{"formula": "Ba2MnSnO6", "sg": "P-3m1", "case": "+1% uniaxial strain along [0001]", "xc": "MACE-MPA-0 (machine-learned potential)", "volume [Å³ per atom]": 15.8}
{"formula": "ScGaN2", "sg": "R-3m", "case": "+1% biaxial strain parallel to (0001)", "xc": "DFT-LDA", "volume [Å³ per atom]": 10.3}
{"formula": "GdScTe2", "sg": "R-3m", "case": "uniaxially strained by -1.6% along [1-100]", "xc": "PET-OMat-S (machine-learned potential)", "volume [Å³ per atom]": 28.0}
{"formula": "KLiNb2O6", "sg": "R3m", "case": "+0.8% biaxial strain parallel to (0001)", "xc": "r2SCAN meta-GGA", "volume [Å³ per atom]": 15.8}
{"formula": "Ba2TiMoS6", "sg": "P-3m1", "xc": "MACE-MPA-0 (machine-learned potential)", "volume [Å³ per atom]": 23.2}
{"formula": "In5AlN2Sb4", "sg": "P3m1", "xc": "DFT (PBE)", "volume [Å³ per atom]": 28.0}
{"formula": "CsKF2", "sg": "R-3m", "case": "2 GPa", "xc": "DFT (PBEsol)", "volume [Å³ per atom]": 21.1}
{"formula": "CaCuOTe", "sg": "Pmmm", "xc": "PBE+U", "volume [Å³ per atom]": 23.0}